With RPBE on rescaled r2SCAN geometries, we obtain for an additional Cl atom in a-W36Si14N50 (in one cell, at the highest saddle of the easiest endless path, with nearby atoms N 2.33, W 2.34, N 2.48, W 2.77, W 2.88 Å away, without zero-point energy) (remark: not checked against measurements; a cell of the glass isn't fully settled; the settled glass's own saddles weren't calculated, which makes the barrier unsure; for H in metallic glasses such barriers are mostly above the measured ones; a learned potential made the glass) an activation energy for permeation per atom relative to Cl2 gas of 3.52 eV and a diffusion activation energy of 3.90 eV.

Calculations on an ordered alloy with Y substituting for 1 of 4 Al atoms in AlN [P6_3mc] (wurtzite structure, neutral Al3YN4 cell of symmetry P3m1, Y fills whole (0001) planes, in shear on (10-10) along [-12-10], other stresses relaxed) with r²SCAN (remark: not checked against measurements; the cell distorts with no load, and only one orientation of that was followed; a plane has slipped, so the cell is no longer wurtzite; earlier instabilities weren't tested) yield an ideal shear strength (ISS) taken as the first peak in true stress of 14.6 GPa, an engineering shear strain at peak shear stress of 21 % and a Δτ_ideal/τ_ideal(pure host) of -26.8 %.

Calculations on Tc on Si's site in α-quartz SiO2 [P3221] (charge +1, spin 1, about C2 symmetry, nucleus: O with 1 Si at 1.66 Å and 1 Tc at 1.80 Å, 1.8 Å from the atom with the most spin, mean of 2 alike) with r2SCAN on HSE06 geometries yield a ¹⁷O C_Q of -4.86 MHz and a spin-up minus spin-down electron count in the atom's Voronoi cell of 0.137 electrons.

Calculations on C on Si's site near the interface of nitrided SiO2 on the polar faces of 4H-SiC (0.7 Å into the 4H-SiC from interface 1, the Si face, (0001), of 4H-SiC against nitrided SiO2, at a site bonded to 3 C + 1 N) with HISS (remark: one site in one model; a metastable level in HSE06; the same calculation in HSE06 missed its lab check) yield a 0/-1 trap level above the valence band edge of 4H-SiC of 3.52 eV and a -1/-2 trap level above the valence band edge of 4H-SiC of 3.63 eV.

Calculations on an O atom (bonded to 3 In; to 3 In and 1 Ga without the defect; 2.26 Å from the defect) at an O vacancy with one H 3.2 Å away (charge -1; as H on metal; the missing O was bonded to 3 In and 1 Ga; the metals nearest to the vacant site are Ga at 1.7 Å, In at 1.8 Å, In at 2.5 Å, Ga at 3.6 Å and Ga at 3.7 Å) in amorphous In-Ga oxide (In:Ga = 1:1) with HSE06 on r2SCAN geometries (remark: such values missed their lab check; a learned potential made the glass; metals trap two of the electrons, and in HSE06 such forms are almost never as stable as charge +1) yield an oxygen-17 quadrupolar coupling C_Q of 4.21 MHz.

With r2SCAN with a full core hole, we obtain for an O atom (of a hydroxyl; neighbours In at 2.16 Å (which has 6 O), In at 2.45 Å (6 O); H at 0.970 Å; 0.97 Å from the defect) at interstitial H (charge +1; as a hydroxyl; nearest metals In at 2.5 Å, In at 2.7 Å, Ga at 3.0 Å, In at 3.2 Å and In at 3.3 Å) in amorphous In-Ga-Zn oxide (In:Ga:Zn = 1:4:1) (remark: such values missed their lab check; a learned potential made the glass) an O K-edge XAS onset shift vs. the same atom in the defect-free structure of 1.65 eV and an O K-edge NEXAFS centroid shift referenced to the same atom without the defect of 0.29 eV.

Calculations on single Ti atom on freestanding 1H-MoTe2 monolayer with one Te vacancy in the top Te layer with r2SCAN+rVV10 (remark: not checked against measurements; from below, a trap on the path costs more to leave; leaving the opening costs more) yield an energy barrier for penetration through the sheet from above, measured from the landing site of 3.29 eV and an activation energy for passing through the sheet from below, starting from the landing site of 0.13 eV.

Calculations on Hf(NEtMe)4 adsorbed on bare bixbyite In2O3(111) (coverage 0.56 per nm², intact) with r2SCAN+rVV10 yield a surface deformation energy of 0.64 eV, a deformation energy of the adsorbate of 1.91 eV, an interaction term of the adsorption energy, with adsorbate and surface in their deformed geometries of -5.71 eV and a nonlocal correlation contribution to the adsorption energy (dispersion) of -1.23 eV.

Calculations on gaseous Hf(NH2) (name: amidohafnium) with binary-encounter-Bethe (BEB) theory on G0W0 levels//ωB97X-D3(BJ) (remark: not checked against measurements) yield an electron-impact TICS at 8 eV of 1.18 Å², an electron-impact TICS at 10 eV of 2.62 Å², an electron-impact TICS at 12 eV of 3.96 Å², an electron-impact TICS at 15 eV of 5.56 Å², an electron-impact TICS at 20 eV of 7.48 Å² and an electron-impact TICS at 30 eV of 9.36 Å².

Calculations on Mg on Hf's site next to Mg on Hf's site in monoclinic HfO2 [P21/c] (charge -2) with r²SCAN yield a q_Bader(O) for one atom 3.1 Å from the defect center (lower of 2 distinct values at this distance) of -1.36 e, a Bader charge of one O atom 3.1 Å from the defect center (higher value of the 2 types at that distance) of -0.77 e, a Bader charge of one O atom 3.2 Å from the defect center of -1.33 e, a Bader charge of one O atom 3.8 Å from the defect center of -1.38 e, a Bader charge of one O atom 3.9 Å from the defect center of -1.37 e and a Bader charge of one Hf atom 4.0 Å from the defect center of 2.64 e.

With ωB97M-V/SMD//B3LYP-D4, we obtain for the aqueous cleavage of the Ta-O bond of TaO(OH)2-OTaO(OH)2 (a cluster model of Ta2O5) by HF (no further explicit waters, etchant at 1 mol/L, a path on which the metal first binds the new group) (remark: this method missed its lab check; the metal has fewer neighbors than in many solids, so may react far more easily than its film; the metal may hold too few waters; ωB97M-V's barriers on metals are below measured ones; forms with a further bridge, which can be much lower, were left out) a Gibbs energy of activation at 25 °C taken as the largest increase from the reactants or any preceding minimum of 71.3 kJ mol⁻¹ and a lg(k/s⁻¹) per bond from Eyring theory at 25 °C and c(etchant) = 1 mol/L of 0.3.

Calculations on a (100)-oriented surface of V [Im-3m] (16.4 Å slab, relaxed in the 1×1 cell, cut between atomic planes 1.49 Å apart, for the outermost V atom) with r²SCAN (remark: r2SCAN probably overstates the clean faces' magnetism) yield an outward relaxation relative to the bulk-terminated position of -0.16 Å, a lateral atomic relaxation from the bulk-truncated position of 0.00 Å, a QTAIM atomic charge of -0.06 e, a nearest-neighbor V-V distance of 2.484 Å and a local magnetic moment of 0.92 μB.